HSE06 ΔSCF on r²SCAN+rVV10 geometries predicts that a Br atom (bonded to Ti; one of 4 alike) of intact adsorbed TiBr4 on Si(100)-(2×1) with one OH and one H coadsorbed on each dimer in a non-alternating arrangement along the row (surface coverage 0.85 nm⁻²) (remark: not checked against measurements; the surface is metastable, as it has a lower form; less sure, as electrons probably drifted into a level that the hole pulls down) has a Br 3d5/2 XPS chemical shift referenced to the Br atom bonded to Ti in the free TiBr₄ molecule of -2.20 eV.